Within r²SCAN, Ca2Mg5Si8O24H2 (space group C2/m, No. 12) is found to have a magnitude of the H quadrupole coupling constant of 0.317 MHz and a max. NQR freq. (H) of 0.238 MHz. Pd8Ca2As (space group Amm2, No. 38) was studied in r²SCAN, where its magnitude of the As quadrupole coupling constant equals 54.1 MHz and its max. NQR freq. (As) equals 28.9 MHz. Au2Ga2Al (space group P63/mmc) was studied in r²SCAN, where its magnitude of the Al quadrupole coupling constant equals 5.28 MHz and its max. NQR freq. (Al) equals 1.59 MHz. BaPd2In9 (space group P6/mmm) was studied in r²SCAN, where its magnitude of the Pd quadrupole coupling constant equals 7.61 MHz and its max. NQR freq. (Pd) equals 2.28 MHz. Within r²SCAN, K3GeO3NH2 (space group P-1, No. 2) is found to have a magnitude of the N quadrupole coupling constant of 2.99 MHz and a max. NQR freq. (N) of 2.57 MHz. Within r²SCAN, Al6Zn2Mg (space group C2/m, No. 12) is found to have a magnitude of the Zn quadrupole coupling constant of 1.53 MHz and a max. NQR freq. (Zn) of 0.460 MHz. Within r²SCAN+rVV10, VNp2Cs2Se6 (space group C2/m, No. 12) is found to have a magnitude of the V quadrupole coupling constant of 2.39 MHz and a max. NQR freq. (V) of 0.511 MHz. Within r²SCAN, InZnRhSr (space group R3m, No. 160) is found to have a magnitude of the In quadrupole coupling constant of 3.96 MHz and a max. NQR freq. (In) of 0.660 MHz. Within r²SCAN, Ni4ZrHf2Ge4 (space group Immm, No. 71) is found to have a magnitude of the Zr quadrupole coupling constant of 6.30 MHz, a max. NQR freq. (Zr) of 1.88 MHz, a principal EFG component Vzz at the Ni site of 0.87 ×10²¹ V/m², a nickel electric field gradient (EFG) asymmetry parameter of 0.43, a magnitude of the Ni quadrupole coupling constant of 3.40 MHz and a max. NQR freq. (Ni) of 1.75 MHz. C10H12CoN2O6S (space group C2/c, No. 15) was studied in r²SCAN+rVV10, where its magnitude of the Co quadrupole coupling constant equals 138 MHz, its max. NQR freq. (Co) equals 29.1 MHz, its principal EFG component Vzz at the S site equals -0.81 ×10²¹ V/m², its sulfur electric field gradient (EFG) asymmetry parameter equals 0.34, its magnitude of the S quadrupole coupling constant equals 1.35 MHz and its max. NQR freq. (S) equals 0.689 MHz. Within r²SCAN, CuBaF5 (space group C2/m, No. 12) is found to have a magnitude of the Cu quadrupole coupling constant of 53.1 MHz and a max. NQR freq. (Cu) of 27.0 MHz. Within r²SCAN, La3Ni2Pd2Si4 (space group Immm) is found to have a magnitude of the Pd quadrupole coupling constant of 41.5 MHz and a max. NQR freq. (Pd) of 12.0 MHz. Sn2MgSc (space group I4/mmm, No. 139) was studied in r²SCAN, where its magnitude of the Mg quadrupole coupling constant equals 4.70 MHz, its max. NQR freq. (Mg) equals 1.41 MHz, its principal EFG component Vzz at the Sn site equals -16.4 ×10²¹ V/m² and its tin electric field gradient (EFG) asymmetry parameter equals 0.00. Within r²SCAN, Au2MgSrSi2 (space group P-3m1, No. 164) is found to have a magnitude of the Mg quadrupole coupling constant of 2.25 MHz, a max. NQR freq. (Mg) of 0.676 MHz, a principal EFG component Vzz at the Si site of 3.59 ×10²¹ V/m² and a silicon electric field gradient (EFG) asymmetry parameter of 0.00. ScRbGeBr6 (space group P312, No. 149) was studied in r²SCAN+rVV10, where its magnitude of the Sc quadrupole coupling constant equals 1.30 MHz, its max. NQR freq. (Sc) equals 0.279 MHz, its principal EFG component Vzz at the Ge site equals -0.171 ×10²¹ V/m², its germanium electric field gradient (EFG) asymmetry parameter equals 0.00, its magnitude of the Ge quadrupole coupling constant equals 0.812 MHz and its max. NQR freq. (Ge) equals 0.135 MHz. Rh9CrNb2 (space group P4/mmm, No. 123) was studied in r²SCAN, where its magnitude of the Cr quadrupole coupling constant equals 2.68 MHz and its max. NQR freq. (Cr) equals 1.34 MHz.